When BaCaGa4O8 (space group P-31m) is calculated with r²SCAN + SOC, the valence-band spin splitting Δv is 0.00 meV, the valence-band spin-splitting coefficient α is 0.00 eV Å, the magnitude of the conduction-band spin splitting is 0.00 meV and the linear spin-splitting coefficient of the conduction band is 0.00 eV Å.
We ran r²SCAN + SOC on KSbF5 (space group Cm) and found that its valence-band spin splitting Δv is 1 meV and its magnitude of the conduction-band spin splitting is 0.00 meV.